Simulation summary

formula	case	theory	remark	result
m-HfO₂ (1̄11) slab in vacuum (P21/c, 6 cation layers)	bare, doped with 2 N for O and 1 O vacancy per 44 Å² cell, dopants in the outermost cation layer	PBEsol on r2SCAN+rVV10 geometries	not checked against measurements	dopant solution energy referenced to NH₃ (taken up) and H₂O (released) 2.521 eV per N; doping-induced shift of the dopant-side vacuum level relative to the far-side vacuum level -0.35 eV
free-standing (100) slab of polar orthorhombic (Pca21) ZrO₂ with 6 cation layers	polar axis c, 1×2 cell, bare, doped with 2 N for O and 1 O vacancy per 51 Å² cell, dopants in the middle layers	r2SCAN+rVV10	not checked against measurements; the doped film is only metastable	dopant solution energy referenced to NH₃ (taken up) and H₂O (released) 3.333 eV per N; doping-induced change in vacuum-level offset (absolute value) 0.15 eV
m-Hf₀.₅Zr₀.₅O₂ (1̄11) slab in vacuum (P21/c, 6 cation layers)	Hf and Zr in alternate planes, bare, doped with 2 N for O and 1 O vacancy per 44 Å² cell, dopants in the outermost cation layer	PBEsol on r2SCAN+rVV10 geometries	not checked against measurements	dopant solution energy referenced to NH₃ (taken up) and H₂O (released) 2.470 eV per N; doping-induced shift of the dopant-side vacuum level relative to the far-side vacuum level -0.84 eV